First-principles data

| Crystal | System | Functional | Remark | Result |
|---|---|---|---|---|
| a-TiO<sub>2</sub> (4.1 OH/nm²) | reaction Ti(NMe2)4 → Ti(NMe2)3* + NMe2* (Ti(NMe2)4 = tetrakis(dimethylamido)titanium), supercell area of 1.46 nm² | rev-vdW-DF2//r²SCAN+rVV10 | not checked against measurements; one patch of a glass that a learned potential made | reaction energy (from the separated reactants to the adsorbed products, with the surface annealed) -1.67 eV |
| InGaZnO4 (R3m) with Sb on 6.25% of the In sites (7.7×10²⁰ cm⁻³) | crystal with Ga and Zn in separate layers, periodic array of neutral dopants, at the undoped r2SCAN lattice, no spin-orbit coupling | TASK on r²SCAN geometries | not checked against measurements; the conduction band edge is ill-defined | shift on doping of the lowest level into which the conduction band edge splits -1.071 eV; spectral weight of the lowest level into which the conduction band edge splits 30 %; shift on doping of the second-lowest level into which the conduction band edge splits 0.355 eV; spectral weight of the second-lowest level into which the conduction band edge splits 69 % |
| Al–I bond cleavage in Al(N(CH<sub>3</sub>)<sub>2</sub>)I2* yielding Al(N(CH<sub>3</sub>)<sub>2</sub>)I* and I* on the Al/Sc termination of Al<sub>3</sub>Sc(111) | - | optB88-vdW//rev-vdW-DF2 | this method puts whole depositions too far uphill | reaction energy (each species adsorbed separately) -0.11 eV |
| zero-bias MIM junction of FE ZrO<sub>2</sub>(001) (Pca2_1) with Al(111) on both sides | monodomain ferroelectric 8 cation layers thick, fcc Al strained to be commensurate with it, sharp interfaces, zero of polarization at cubic fluorite | r²SCAN+rVV10 | the same calculation in HSE06 missed its lab check; the electrode is strained by up to 6.5% | electron barrier (interface that the polarization points away from) 1.38 eV; electron barrier (interface that the polarization points toward) 1.45 eV; hole barrier (interface that the polarization points away from) 2.99 eV; hole barrier (interface that the polarization points toward) 2.92 eV |
| pseudomorphic Al0.25Ga0.75N on GaN(0001) | Ga atom (bonded to 1 H at 1.84 Å and 4 N at 1.98 to 2.04 Å; bonded to the added H; 4.2 Å into the Al0.25Ga0.75N from the interface at the Ga face (0001) of GaN) (the lower in binding energy of 2 such) at interstitial H (charge -1; 4.8 Å into the Al0.25Ga0.75N from the interface at the Ga face (0001) of GaN) in a stack | r²SCAN ΔSCF on HSE06 geometries | atoms' shifts narrowly missed their lab check; one small model of the interface; the alloy is an ordered stand-in; includes this model's interface dipole | core-level Ga 2p binding-energy shift (relative to the mean line inside the GaN without the defect) -0.58 eV |
| thermal ALD cycle NiCl<sub>2</sub> → purge → SiH<sub>4</sub> → purge → H<sub>2</sub> → purge for NiSi<sub>2</sub> on the Si-terminated (111) surface of NiSi<sub>2</sub> | doses: 10 Pa for 2 s then 100 Pa for 10 s then 100 Pa for 10 s, with 5 s purges | a mean-field microkinetic model on rev-vdW-DF2 (worse than guessing on published processes) | this model missed its lab check; growth from the precursor alone may be false; some by-products' volatility is assumed; saturation is unsure, as dense layers rebuild the surface; no growth of NiSi2; that may be false, as this functional puts deposition too far uphill; growth may be false, as a reactant would probably just condense | net Ni growth per cycle (100 °C) 0.00 atoms/nm²; net Si growth per cycle (100 °C) 0.00 atoms/nm² |
| wurtzite CoO(0001) with 5.7 bridging OH per nm² (a model of cobalt's native oxide), carrying the product of MoCl5 → MoCl4* + Cl* | reaction MoCl4* + H2 → MoHCl3* + HCl, at a gas pressure of 10 Pa, in a 1.40 nm² simulation cell | transition-state theory on HSE06-D3(BJ)//r²SCAN+rVV10 | not checked against measurements; a lower path may exist; a spin crossing wasn't calculated; other bonds change too; the precursor's own reaction is doubtful | log10 of the net rate per site in s⁻¹, ignoring competing reactions (150 °C) -4.0; log10 of the net rate per site in s⁻¹, ignoring competing reactions (250 °C) -2.6; log10 of the net rate per site in s⁻¹, ignoring competing reactions (350 °C) -1.7; log10 of the net rate per site in s⁻¹, ignoring competing reactions (450 °C) -1.0 |
| gaseous RuCl2(NH2)⁺ | triplet, cation of: amidodichlororuthenium | PBE0-D3(BJ)//ωB97X-D3(BJ) | - | electronic energy of the quintet relative to the triplet 0.31 eV |